Computed values

cubic Ti-Mn-Fe-Pt compound TiMnFePt (F-43m, #216), (110) face, film 8.5 angstroms in thickness
functional: PBEsol
remark: doubtful
net spin moment: 1.12 μ_B/atom